Simulation summary

At the r2SCAN level, EuSbO2I (Cmcm, #63) shows an E_hull of 0.0 meV per atom, a cohesive energy of 4.35 eV atom⁻¹, a crystal density of 6.56 g/cm3 and an energy of formation including the spin-orbit interaction of -2.001 eV atom⁻¹.